Simulation summary

gaseous In(O2CH)3⁻ (doublet, anion of: tris(formato)indium) was studied in ωB97X-D3(BJ), where its Hirshfeld charge on In equals 0.53 e, its Hirshfeld charge on each formato ligand equals -0.51 e, its Hirshfeld spin population on the In atom equals 0.69 and its Hirshfeld spin population on each formato ligand equals 0.10.

The reaction Si-H* + SiMe3Cl → Si-SiMe3* + HCl (ligand exchange on a hydrogen-ended surface) on Si(100)-(2×1), with one H on each dimer atom (1.18 nm² cell) was studied in transition-state theory on r²SCAN+rVV10 (remark: not checked against measurements), where its log rate (base 10, s⁻¹ per free site) with the gas at 1 Torr as the initial state, at 100 °C equals -20.1, its log rate (base 10, s⁻¹ per free site) with the gas at 1 Torr as the initial state, at 200 °C equals -15.6, its log rate (base 10, s⁻¹ per free site) with the gas at 1 Torr as the initial state, at 300 °C equals -12.7, its log rate (base 10, s⁻¹ per free site) with the gas at 1 Torr as the initial state, at 400 °C equals -10.5, its log10 of the rate coefficient in s⁻¹ for crossing the barrier out of the adsorbed state at 100 °C equals -12.1 and its log10 of the rate coefficient in s⁻¹ for crossing the barrier out of the adsorbed state at 200 °C equals -7.0.

Nb-doped 2H-WSe2 (P63/mmc) with 3.12% of W sites substituted (5.0×10²⁰ cm⁻³) (neutral dopants periodically arranged in the layered bulk, cell fixed to the undoped r2SCAN+rVV10 one, spin-orbit interaction omitted) was studied in LAK on r²SCAN+rVV10 geometries (remark: not checked against measurements), where its free-hole count per dopant equals 1.

the aqueous cleavage of the Sn-O bond of Sn(OH)3-OZn(OH)(H2O)2 (a cluster model of an oxide of In, Ga, Zn or Sn, such as IGZO or ITO) by F⁻ (3 further explicit waters, etchant at 1 mol/L, a path on which the metal first binds the new group) was studied in ωB97M-V/SMD//B3LYP-D4 (remark: this method missed its lab check; the metal has fewer neighbors than in many solids, so may react far more easily than its film; the metal may hold too few waters; ωB97M-V's barriers on metals are below measured ones; forms with a further bridge, which can be much lower, were left out), where its activation free energy at 25 °C (largest rise from the reactants or any earlier minimum) equals 56.6 kJ/mol and its common logarithm of the transition-state theory (TST) rate per bond per second in 1 molar etchant at 25 °C equals 2.9.

Within r²SCAN+rVV10, rutile TiO2 ((101) film strained 25% of the way to the lattice of RuO2, space group P21/c) (remark: not checked against measurements) is found to have an average Ti bond length of 1.952 Å, a smallest nearest-neighbor distance around Ti of 1.944 Å, an effective coordination number (ECoN) of Ti of 6, a max. Ti displacement from ideal site of 0.00 Å and a max. O displacement from ideal site of 0.01 Å.

Within transition-state theory on PBE0-D3(BJ), the gas-phase reaction Zn(NEtMe)2 → Zn(NHMe)(NEtMe) + C2H4 (remark: not checked against measurements) is found to have a lg(k∞/s⁻¹) at T = 200 °C of -15.2, a lg(k∞/s⁻¹) at T = 300 °C of -10.2 and a lg(k∞/s⁻¹) at T = 400 °C of -6.6.

tetragonal (P42/nmc) Hf0.5Zr0.5O2 with La on 12.5% of the cation sites, Si on 6.25% of the cation sites and compensating vacancies on 3.12% of the O sites (stress-free, one quasi-random Hf13Zr13La4Si2O62 cell) was studied in PBEsol (remark: not checked against measurements; the tetragonal cell is distorted, and is tetragonal only on average), where its mean optical dielectric constant equals 5.08.

gaseous Ti(NMe2)3(OPh) was studied in PBE0-D3(BJ), where its distance from the central Ti to the ligand N atom equals 1.882 Å, its distance from the central Ti to the ligand O atom equals 1.852 Å, its IAO partial charge of the central Ti atom equals 1.35 e and its QTAIM charge on the central Ti equals 2.15 e.